{"compound": "4Ha-niobium diselenide", "method": "r2SCAN+rVV10", "vibrational free energy (50 K) [meV/atom]": 31, "vibrational free energy (100 K) [meV/atom]": 28, "vibrational free energy (200 K) [meV/atom]": 10, "vibrational free energy (298 K) [meV/atom]": -19, "vibrational free energy (600 K) [meV/atom]": -151, "vibrational free energy (1000 K) [meV/atom]": -385}